First-principles data

tetragonal Ca4Cu in P-421c, no. 114 | PBEsol | N(E) within ~0.4 eV of EF 0.979 states/eV per atom | Hill shear modulus 8.47 GPa | Hill-averaged Young's modulus 22.65 GPa | stiffness matrix element C11 48.12 GPa | stiffness matrix element C12 14.17 GPa | stiffness matrix element C13 10.92 GPa
trigonal zinc(II) oxide in P3m1, no. 156, neutral point defect O_{i}, 30-atom supercell, O-rich conditions | r2SCAN | formation energy 1.90 eV
cubic manganese dioxide in Fd-3m, no. 227, neutral point defect V_{O}, cell size N_atoms = 24 | r2SCAN (remark: not the ground state) | total magnetic moment per cell 25.92 μB | largest local spin magnetic moment μ_spin 3.065 μB
CoO8Cl2, point defect S_{Cl} in a sheet, 1/6 substitution | r2SCAN+rVV10 | computed largest Eg near the Fermi energy 1.201 eV | computed highest occupied to lowest unoccupied eigenvalue gap 0.102 eV
monoclinic Zr6B2CS3 in C2/m, no. 12, (100) surface, 7.5 Å thin film | r2SCAN (remark: doubtful) | N(E) within ~0.2 eV of EF 0.246 states/eV per atom
SrLa3LiMg in I4/mmm | mBEEF (remark: doubtful: it includes the strain energy of another functional's geometry) | E_f 0.06 eV per atom
MgMnF4 in C2/c, (010) surface, 10.8 Å film | HISS | magnetic moment per atom 0.83 μB per atom
rock-salt SrS in Fm-3m, (110) surface, 6.3 Å film | PBEsol | electron affinity 2.39 eV
hexagonal Zr2Pt2GaAl in P-6m2, no. 187, point defect Si_{Ga}, 1/6 substitution | PBEsol | substitution energy E_sub -0.24 eV
Mn3Pt2Ni5 in Pmmm, (110) surface, 8.4 Å film | LDA | WF 4.97 eV
tetragonal TiCoNi6 in P4/mmm, no. 123, point defect Mn_{Ni} (site 2 of 2), 1/24 substitution | r2SCAN | substitution energy E_sub -0.20 eV
tetragonal Sc3PtNi2 in P4/mmm, no. 123, (110) surface, 9.0 Å thin film | BEEF-vdW | WF 3.69 eV
hexagonal YPt2Al in P63/mmc, no. 194, (10-10) surface, 7.5 Å thin film | LDA (remark: doubtful) | N(E) within ~0.2 eV of EF 0.501 states/eV per atom
wurtzite boron phosphide in P63mc, no. 186 | r2SCAN | computed band gap Eg 1.20 eV [measured: BP (phase not stated): band gap = 2.1 eV (indirect, approximate)]
Sc4GeTe4 in C2/m | HSE06 | computed band gap Eg 0.00 eV
tetragonal PbCd2HgSe4 in I-42m, no. 121 | SOGGA | Debye temperature derived from elastic moduli 94.82 K